Computed values

crystal, system, functional, remark, result
B on Si's site with added H near the interface of Si4O5N2 on Si(001), 7.7 Å into the Si from interface 1, r²SCAN, one site in one model; not checked against measurements, "H binding energy at fixed charge state q = -1 (free-atom reference, positive = bound) 1.20 eV; Eb vs. free H atom (EF = EV of Si, positive if bound) 2.22 eV; binding energy relative to an isolated H atom with the Fermi level at Si midgap (positive = bound) 1.84 eV; hydrogen binding energy referenced to the free atom for a Fermi level at the silicon conduction band edge (positive when bound) 1.46 eV"
V_O–H complex near the a-Al2O3/a-InGaZnO4 interface, "a-Al2O3 side of interface 2, d = 0.4 Å", r²SCAN, one site in one model; the defect moves or rebonds away from this site; an unsure charge correction; a lower structure may be missing; the passivant doesn't stay bonded at the defect; includes a wider rearrangement of the stack; not checked against measurements, "H binding energy at fixed charge state q = +2 (free-atom reference, positive = bound) 0.61 eV"
C on O's site with added H near the interface of amorphous HfO2 on amorphous InGaZnO4, 6.7 Å into the amorphous InGaZnO4 from interface 1, HISS, one site in one model; includes a wider rearrangement of the stack; the passivant doesn't stay bonded at the defect; an unsure charge correction; its depth differs with its charge; not checked against measurements, "H binding energy at fixed charge state q = +4 (free-atom reference, positive = bound) 2.17 eV"
P on Si's site with added H near the interface of nitrided SiO2 on the polar faces of 4H-SiC, "depth 0.7 Å into 4H-SiC measured from interface 1, the (0001) Si face of 4H-SiC facing nitrided SiO2", HSE, one site in one model; its depth differs with its charge; not checked against measurements, "H binding energy at fixed charge state q = +1 (free-atom reference, positive = bound) 1.23 eV"